crystal; symmetry; system; functional; computed absorber band gap in the cell [eV]; lab value
BiMg₂LiTe; R3m, No. 160; light: sun, lifetime: 1, gap: HSE06, bands: semilocal; HSE06, with r2SCAN's spin-orbit correction; 0.98; -
InZn₂AgSe₄; I-4, No. 82; light: sun, lifetime: 1, gap: HSE06, bands: semilocal; HSE06, with r2SCAN's spin-orbit correction; 1.36; -
CdGeN2; Pna21; light: 520, lifetime: 1, gap: HSE06, bands: semilocal; HSE06, with r2SCAN's spin-orbit correction; 2.26; -
orthorhombic lithium indium diselenide; -; light: 450, lifetime: 1, gap: HSE06, bands: semilocal; HSE06, with r2SCAN's spin-orbit correction; 2.54; band gap = 2.83 eV (298 K)